Calculated properties

| Compound | Symmetry | Method | Result |
|---|---|---|---|
| VTaC₂ | P4mm | PET-OMAD-S (machine-learned potential) | elastic modulus C44 128.5 GPa; Voigt-Reuss-Hill Poisson ratio ν_VRH 0.252; longitudinal sound speed in the polycrystalline material 7.026 km s⁻¹; transverse elastic wave velocity in the polycrystal 4.044 km s⁻¹; Debye temperature from elastic constants 620.5 K |
| Ti₂VCu | P4₂/mmc | PET-MAD-S 1.6 (machine-learned potential) | elastic modulus C44 49.87 GPa; Voigt-Reuss-Hill Poisson ratio ν_VRH 0.295; longitudinal sound speed in the polycrystalline material 5.654 km s⁻¹; transverse elastic wave velocity in the polycrystal 3.049 km s⁻¹; Debye temperature from elastic constants 416.3 K |
| AgNi₇ | P4/mmm | SevenNet-l3i5 (machine-learned potential) | elastic modulus C44 91.62 GPa; Voigt-Reuss-Hill Poisson ratio ν_VRH 0.336; longitudinal sound speed in the polycrystalline material 5.462 km s⁻¹; transverse elastic wave velocity in the polycrystal 2.713 km s⁻¹; Debye temperature from elastic constants 398.6 K |
| ZrAuCd₂ | P4/mmm | PET-OMat-S (machine-learned potential) | elastic modulus C44 46.59 GPa; Voigt-Reuss-Hill Poisson ratio ν_VRH 0.387 |
| TlCdBiCl₆ | P312 | MACE-MPA-0 (machine-learned potential) | elastic modulus C44 5.25 GPa; Voigt-Reuss-Hill Poisson ratio ν_VRH 0.331; longitudinal sound speed in the polycrystalline material 2.317 km s⁻¹; transverse elastic wave velocity in the polycrystal 1.166 km s⁻¹; Debye temperature from elastic constants 119.8 K |
| CdGa₂GeO₆ | P3̄m1 | SevenNet-l3i5+D3(BJ) (machine-learned potential) | elastic modulus C44 25.07 GPa; Voigt-Reuss-Hill Poisson ratio ν_VRH 0.308 |
| ZrTiAg₂Si₄ | P4mm | PET-OMAD-S (machine-learned potential) | elastic modulus C44 80.12 GPa; Voigt-Reuss-Hill Poisson ratio ν_VRH 0.274; longitudinal sound speed in the polycrystalline material 5.932 km s⁻¹; transverse elastic wave velocity in the polycrystal 3.309 km s⁻¹; Debye temperature from elastic constants 438.4 K |
| Zr2InN | R3m | MACE-MPA-0 (machine-learned potential) | elastic modulus C44 64.53 GPa; Voigt-Reuss-Hill Poisson ratio ν_VRH 0.299; longitudinal sound speed in the polycrystalline material 5.625 km s⁻¹; transverse elastic wave velocity in the polycrystal 3.012 km s⁻¹; Debye temperature from elastic constants 385.6 K |
| Si₃Ge₇ | R3m | PET-OMAD-S (machine-learned potential) | elastic modulus C44 38.40 GPa; Voigt-Reuss-Hill Poisson ratio ν_VRH 0.247; empirically estimated Vickers hardness 6.497 GPa; longitudinal sound speed in the polycrystalline material 5.333 km s⁻¹; transverse elastic wave velocity in the polycrystal 3.091 km s⁻¹; Debye temperature from elastic constants 365.3 K |
| Dy₂Ni₂Te | P6̄m2 | PET-OMat-S (machine-learned potential) | elastic modulus C44 34.14 GPa; Voigt-Reuss-Hill Poisson ratio ν_VRH 0.357; longitudinal sound speed in the polycrystalline material 3.621 km s⁻¹; transverse elastic wave velocity in the polycrystal 1.708 km s⁻¹; Debye temperature from elastic constants 203.3 K |
| La₂LuScO₆ | P6̄m2 | MACE-MPA-0 (machine-learned potential) | elastic modulus C44 21.47 GPa; Voigt-Reuss-Hill Poisson ratio ν_VRH 0.354; longitudinal sound speed in the polycrystalline material 5.363 km s⁻¹; transverse elastic wave velocity in the polycrystal 2.550 km s⁻¹; Debye temperature from elastic constants 317.7 K |
| Sr₃Ca₃GeS₈ | R3̄m | SevenNet-0 (machine-learned potential) | elastic modulus C44 31.34 GPa; Voigt-Reuss-Hill Poisson ratio ν_VRH 0.276; longitudinal sound speed in the polycrystalline material 5.359 km s⁻¹; transverse elastic wave velocity in the polycrystal 2.980 km s⁻¹; Debye temperature from elastic constants 333.1 K |